Calculated properties

P4/nmm LaOCl(001)/Fd-3m Ge(110) heterojunction, fit 2 by r2SCAN+rVV10 with HSE06 band edges => ΔEv (LaOCl relative to Ge) -3.26 eV, ΔEc (LaOCl relative to Ge) 1.67 eV
Fd-3m Si(111) on P63/mmc InSe(0001) by r2SCAN+rVV10 with HSE06 band edges => ΔEv (Si relative to InSe) -0.570 eV, ΔEc (Si relative to InSe) -0.576 eV
I4/mmm Ba4As2O(001)/4H SiC(11-20) heterojunction by r2SCAN+rVV10 with HSE06 band edges => ΔEv (Ba4As2O relative to SiC) 0.904 eV, ΔEc (Ba4As2O relative to SiC) -1.10 eV
P212121 Ag2SiO3(001)/Fm-3m CaTe(100) heterojunction by r2SCAN+rVV10 with HSE06 band edges => ΔEv (Ag2SiO3 relative to CaTe) -1.31 eV, ΔEc (Ag2SiO3 relative to CaTe) -1.32 eV
P4/nmm PrSF(001)/Fd-3m Ge(100) heterojunction by r2SCAN+rVV10 with HSE06 band edges (remark: 4f levels left out) => ΔEv (PrSF relative to Ge) -2.46 eV, ΔEc (PrSF relative to Ge) -1.06 eV
Pnma GeSe(100)/Fm-3m MgS(100) heterojunction by r2SCAN+rVV10 with HSE06 band edges => ΔEv (GeSe relative to MgS) 1.22 eV, ΔEc (GeSe relative to MgS) -1.28 eV
Cmcm Ca3VN3(001) on F-43m ZnSe(110) by r2SCAN+rVV10 with HSE06 band edges => ΔEv (Ca3VN3 relative to ZnSe) 0.780 eV, ΔEc (Ca3VN3 relative to ZnSe) 0.346 eV
F-43m BeTe(110)/Fm-3m MgO(100) heterojunction, fit 2 by r2SCAN+rVV10 with HSE06 band edges => ΔEv (BeTe relative to MgO) 0.981 eV, ΔEc (BeTe relative to MgO) -3.33 eV